First-principles data

Tl2Pb4La4Ti5O21 (space group No. 83) | r2SCAN | density 7.22 g/cm³ | energy above competing phases 154 meV/atom | cohesive energy 5.87 eV/atom
GdPaO4 (space group No. 59) | r2SCAN | density 9.46 g/cm³ | energy above competing phases 15 meV/atom | cohesive energy 7.58 eV/atom
CoOs3As8 (space group No. 12) | r2SCAN | density 10.13 g/cm³ | energy above competing phases 25 meV/atom | cohesive energy 4.57 eV/atom | states at Fermi level 0.01 per eV per atom
ThNi2Ir3 (space group No. 191) | r2SCAN | density 16.01 g/cm³ | energy above competing phases -33 meV/atom | cohesive energy 6.68 eV/atom | states at Fermi level 0.67 per eV per atom
MgCrN2 (space group No. 194) | r2SCAN | density 5.00 g/cm³ | energy above competing phases 54 meV/atom | cohesive energy 4.51 eV/atom
RbNbO3 (space group No. 160) | r2SCAN | density 5.48 g/cm³ | cohesive energy 5.82 eV/atom
La2Po3 (space group R-3m) | r2SCAN | density 6.89 g/cm³ | energy above competing phases 96 meV/atom | cohesive energy 4.35 eV/atom
ordered Mg0.75Zn0.25Te (space group No. 121) | r²SCAN+rVV10 | density 4.19 g/cm³ | energy above competing phases 12 meV/atom | cohesive energy 3.02 eV/atom
Hf4CdB6Bi (space group No. 156) | PBEsol | density 11.50 g/cm³ | energy above competing phases 57 meV/atom | states at Fermi level 0.37 per eV per atom
Ba3ZnNb32O56 (space group No. 1) | r2SCAN | density 6.27 g/cm³ | cohesive energy 6.76 eV/atom
NaNi34Zn23GaGe5 (space group No. 38) | r2SCAN | density 8.78 g/cm³ | energy above competing phases 62 meV/atom | cohesive energy 3.56 eV/atom | states at Fermi level 0.44 per eV per atom
Pb9Nb5Se19 (space group No. 38), no spin | r²SCAN+rVV10 | density 7.62 g/cm³ | cohesive energy 4.21 eV/atom | states at Fermi level 0.478 per eV per atom